Sc₂Zn₃In₃ [Pmmm] was studied in DFT-r2SCAN, where its Im ε_inter at ħω = 0.5 eV equals 28, its Im ε_inter at ħω = 0.75 eV equals 24, its Im ε_inter at ħω = 1 eV equals 24, its Im ε_inter at ħω = 1.25 eV equals 24, its Im ε_inter at ħω = 1.5 eV equals 26 and its Im ε_inter at ħω = 2 eV equals 30.
Within DFT-r2SCAN, Ca₂ScRh₄Sb₃ [P-4m2] is found to have an Im ε_inter at ħω = 3 eV of 12 and an Im ε_inter at ħω = 5 eV of 6.7.
Within DFT-r2SCAN, Hf₄PtGe [P4/mcc] is found to have an Im ε_inter at ħω = 3 eV of 12 and an Im ε_inter at ħω = 5 eV of 9.9.
Within DFT-r2SCAN, Ba₅Al₅Ge [P-6m2] is found to have an Im ε_inter at ħω = 0.5 eV of 19, an Im ε_inter at ħω = 0.75 eV of 18, an Im ε_inter at ħω = 1 eV of 29, an Im ε_inter at ħω = 1.25 eV of 26, an Im ε_inter at ħω = 1.5 eV of 19 and an Im ε_inter at ħω = 2 eV of 20.
CuAg2Au9 [P4/mmm] was studied in DFT-r2SCAN, where its Im ε_inter at ħω = 3 eV equals 7.7 and its Im ε_inter at ħω = 5 eV equals 4.4.
Within DFT-r2SCAN, Heusler Co₂TiGe is found to have an Im ε_inter at ħω = 3 eV of 34 and an Im ε_inter at ħω = 5 eV of 9.9.
YCo₄Sn₂Ge₄ [I-42m] was studied in DFT-r2SCAN, where its Im ε_inter at ħω = 0.5 eV equals 37, its Im ε_inter at ħω = 0.75 eV equals 15, its Im ε_inter at ħω = 1 eV equals 9.8, its Im ε_inter at ħω = 1.25 eV equals 10, its Im ε_inter at ħω = 1.5 eV equals 18 and its Im ε_inter at ħω = 2 eV equals 25.
Mg₃NiAl₃Si₂ [P-62m] was studied in DFT-r2SCAN, where its Im ε_inter at ħω = 0.5 eV equals 17, its Im ε_inter at ħω = 0.75 eV equals 22, its Im ε_inter at ħω = 1 eV equals 10, its Im ε_inter at ħω = 1.25 eV equals 13, its Im ε_inter at ħω = 1.5 eV equals 35 and its Im ε_inter at ħω = 2 eV equals 37.
La₃YCo [C2/m] was studied in DFT-r2SCAN, where its Im ε_inter at ħω = 3 eV equals 13 and its Im ε_inter at ħω = 5 eV equals 4.1.
Within DFT-r2SCAN, LiTlTeS₃ [Cmcm] is found to have an Im ε_inter at ħω = 3 eV of 16 and an Im ε_inter at ħω = 5 eV of 6.1.
Within r2SCAN+rVV10, La₄RhPtTe₂ [P2/m] is found to have an Im ε_inter at ħω = 3 eV of 12 and an Im ε_inter at ħω = 5 eV of 8.5.
HfTi₂NbC₄ [P2/m] was studied in DFT-r2SCAN, where its Im ε_inter at ħω = 3 eV equals 17 and its Im ε_inter at ħω = 5 eV equals 11.
TaAl₅ [P6₃22] was studied in DFT-r2SCAN, where its Im ε_inter at ħω = 3 eV equals 27 and its Im ε_inter at ħω = 5 eV equals 13.
Hf₄C₂Sb [Cmcm] was studied in DFT-r2SCAN, where its Im ε_inter at ħω = 3 eV equals 13 and its Im ε_inter at ħω = 5 eV equals 11.
AuSi [C2/m] was studied in DFT-r2SCAN, where its Im ε_inter at ħω = 0.5 eV equals 8.5, its Im ε_inter at ħω = 0.75 eV equals 16, its Im ε_inter at ħω = 1 eV equals 16, its Im ε_inter at ħω = 1.25 eV equals 14, its Im ε_inter at ħω = 1.5 eV equals 13 and its Im ε_inter at ħω = 2 eV equals 17.
TmAgGe [P-62m] was studied in DFT-r2SCAN, where its Im ε_inter at ħω = 3 eV equals 21 and its Im ε_inter at ħω = 5 eV equals 7.4.